When a Si atom (bonded to 4 Br, and to O and Ir of the surface) of intact adsorbed SiBr4 on 0.25 ML O(fcc)/Ir(111)-(2×2) (adsorbed at a surface density of 0.98 × 10¹⁴ per cm²) is calculated with RPBE ΔSCF on r2SCAN+rVV10 geometries (remark: not checked against measurements; at best metastable, as a reacted form is lower), the EB(Si 2p3/2) + Φ(adsorbate-free surface) − EB(Si 2p3/2 of Si bonded to 4 Br in gas-phase SiBr4) is -2.56 eV. We ran r2SCAN ΔSCF on r2SCAN+rVV10 geometries on a Si atom (bonded to 2 H and 2 N) of intact adsorbed SiH2(NHtBu)2 on dried amorphous SiO2, with strained, exposed Si and 1.4 free OH per nm² (coverage 0.69 per nm²) (remark: not checked against measurements; one small patch, and a learned potential made the glass; the surface is metastable, as it has a lower form) and found that its core-level Si 2p3/2 binding-energy shift (relative to Si bonded to 2 H and 2 N in gaseous SiH2(NHtBu)2) is 1.54 eV, its initial-state part of the Si 2p3/2 shift (relative to Si bonded to 2 H and 2 N in gaseous SiH2(NHtBu)2) is 2.30 eV and its final-state (screening) part of the Si 2p3/2 shift (relative to Si bonded to 2 H and 2 N in gaseous SiH2(NHtBu)2) is -0.76 eV. We ran PBEsol ΔSCF on r2SCAN+rVV10 geometries on a Si atom (in a molecule with no bond to the surface; bonded to 3 O and C) of intact adsorbed (3-aminopropyl)triethoxysilane on hydroxylated α-Al2O3(0001), with 15.3 bridging OH per nm² (coverage 0.73 per nm²) (remark: not checked against measurements) and found that its core-level Si 2p3/2 binding-energy shift (relative to Si bonded to 3 O and C in gaseous APTES) is -0.20 eV. We ran r2SCAN ΔSCF on r2SCAN+rVV10 geometries on a Si atom (bonded to 3 C and Cl) of intact adsorbed SiMe3Cl on clean β-Si3N4(10-10) surface (adsorbed at a surface density of 0.76 × 10¹⁴ per cm²) (remark: not checked against measurements; at best metastable, as a reacted form is lower) and found that its Si 2p3/2 core-level shift with respect to Si bound to 3 C and Cl in gaseous trimethylchlorosilane is 0.84 eV, its initial-state component of the Si 2p3/2 core-level shift (CLS) with respect to Si bonded to 3 C and Cl in the free SiMe3Cl molecule is 1.84 eV and its final-state contribution to the Si 2p3/2 core-level shift vs. Si bonded to 3 C and Cl in gas-phase SiMe3Cl is -1.00 eV.